{"formula": "amorphous InGaZnO4", "case": "In atom (neighbours O at 2.02, 2.08, 2.08 and 2.18 Å; nearest metal Ga at 3.32 Å; 4.49 Å from the defect) at an O vacancy holding one H (charge 0; as H on metal; the missing O was bonded to 1 In, 1 Ga and 1 Zn; nearest metals Ga at 1.6 Å, In at 1.8 Å, Ga at 2.6 Å, Ga at 3.5 Å and Ga at 3.6 Å)", "xc": "r²SCAN", "remark": "a learned potential made the glass; the structure isn't a minimum in HSE06; this form is never the stable one in HSE06", "s-orbital spin population in the atom's PAW sphere [electrons]": 0.002, "p spin population ρp inside the atom's PAW sphere [electrons]": 0.001, "d-orbital spin population in the atom's PAW sphere [electrons]": 0.000}
{"formula": "Ga-Zn-O in the amorphous phase (Ga:Zn at. ratio 1:5)", "case": "Zn atom (neighbours O at 1.97, 1.97 and 2.27 Å; nearest metal Zn at 2.62 Å; 1.92 Å from the defect) with the most spin in its sphere at an O vacancy holding one H (charge 0; as H on metal; the missing O was bonded to 4 Zn; nearest metals Zn at 1.9 Å, Zn at 1.9 Å, Zn at 1.9 Å, Zn at 2.7 Å and Zn at 2.9 Å)", "xc": "r²SCAN", "remark": "a learned potential made the glass; it may ionize in a larger cell; this form is never the stable one in HSE06", "s-orbital spin population in the atom's PAW sphere [electrons]": 0.081, "p spin population ρp inside the atom's PAW sphere [electrons]": 0.055, "d-orbital spin population in the atom's PAW sphere [electrons]": 0.008}
{"formula": "amorphous Ga-Zn oxide (Ga:Zn = 1:1)", "case": "Zn atom (neighbours O at 1.91, 1.92, 2.01 and 2.02 Å; nearest metal Ga at 2.94 Å; 3.72 Å from the defect) at an O vacancy holding one H (charge 0; as H on metal; the missing O was bonded to 2 Ga and 2 Zn; nearest metals Ga at 1.8 Å, Ga at 1.8 Å, Zn at 2.3 Å, Zn at 2.3 Å and Zn at 3.5 Å)", "xc": "HSE06 on r2SCAN geometries", "remark": "a learned potential made the glass; this form is never the stable one in HSE06", "s-orbital spin population in the atom's PAW sphere [electrons]": 0.003, "p spin population ρp inside the atom's PAW sphere [electrons]": 0.003, "d-orbital spin population in the atom's PAW sphere [electrons]": 0.001}
{"formula": "amorphous In-Ga-Zn-O (In:Ga:Zn = 2:1:1)", "case": "H atom (neighbours Ga at 1.74 Å (which has 4 O), In at 1.89 Å (4 O); nearest O at 2.45 and 2.48 Å; H at 2.11 Å) at an O vacancy holding two H (charge +1; as two H on metals; the missing O was bonded to 1 In, 1 Ga and 2 Zn; nearest metals In at 1.8 Å, Zn at 2.2 Å, Zn at 2.2 Å, Ga at 2.3 Å and Zn at 3.5 Å)", "xc": "r²SCAN", "remark": "a learned potential made the glass; the structure isn't a minimum in HSE06; this form is never the stable one in HSE06", "s-orbital spin population in the atom's PAW sphere [electrons]": 0.100}
{"formula": "amorphous In-Ga oxide (In:Ga = 1:1)", "case": "Ga atom (neighbours O at 1.82, 1.84, 1.86 and 2.20 Å; nearest metal Ga at 2.89 Å; 2.19 Å from the defect) at an O vacancy (charge +1; the missing O was bonded to 3 Ga; nearest metals Ga at 1.9 Å, Ga at 2.2 Å, Ga at 2.2 Å, Ga at 3.3 Å and In at 3.3 Å)", "xc": "r²SCAN", "remark": "a learned potential made the glass; it may ionize in a larger cell; this form is never the stable one in HSE06", "s-orbital spin population in the atom's PAW sphere [electrons]": 0.010, "p spin population ρp inside the atom's PAW sphere [electrons]": 0.011, "d-orbital spin population in the atom's PAW sphere [electrons]": 0.003}
{"formula": "Ga2O3 in the amorphous phase", "case": "Ga atom (neighbours O at 1.87, 1.88 and 1.90 Å; nearest metal Ga at 2.99 Å; 1.87 Å from the defect) with the most spin in its sphere at an O vacancy (charge +1; the missing O was bonded to 3 Ga; nearest metals Ga at 1.9 Å, Ga at 2.2 Å, Ga at 2.3 Å, Ga at 3.3 Å and Ga at 3.4 Å)", "xc": "HSE06 on r2SCAN geometries", "remark": "a learned potential made the glass; this form is never the stable one in HSE06", "s-orbital spin population in the atom's PAW sphere [electrons]": 0.163, "p spin population ρp inside the atom's PAW sphere [electrons]": 0.125, "d-orbital spin population in the atom's PAW sphere [electrons]": 0.008}
{"formula": "amorphous In-Ga oxide (In:Ga = 2:1)", "case": "In atom (neighbours O at 2.03, 2.11, 2.11, 2.21 and 2.23 Å; nearest metal Ga at 2.97 Å; 4.57 Å from the defect) at an O vacancy (charge +1; the missing O was bonded to 2 In and 2 Ga; nearest metals In at 1.8 Å, Ga at 2.0 Å, In at 2.3 Å, Ga at 2.8 Å and Ga at 3.4 Å)", "xc": "r²SCAN", "remark": "a learned potential made the glass; it may ionize in a larger cell; this form is never the stable one in HSE06", "s-orbital spin population in the atom's PAW sphere [electrons]": 0.004, "p spin population ρp inside the atom's PAW sphere [electrons]": 0.002, "d-orbital spin population in the atom's PAW sphere [electrons]": 0.000}